Simulation summary

When solid Zr(C8H14NO2)2(OiPr)2 (C8H14NO2 has SMILES CCN(CC)C(=O)C=C(C)[O-]) (molecular crystal, space group P21/c, 4 formula units per primitive cell) is calculated with r2SCAN+rVV10//rev-vdW-DF2 (remark: the same calculation in rev-vdW-DF2 missed its lab check on differences between like compounds), the sublimation energy excluding zero-point and thermal contributions is 186.8 kJ mol⁻¹ and the heat of sublimation at 298 K (approximated as static energy − 2RT) is 181.8 kJ mol⁻¹.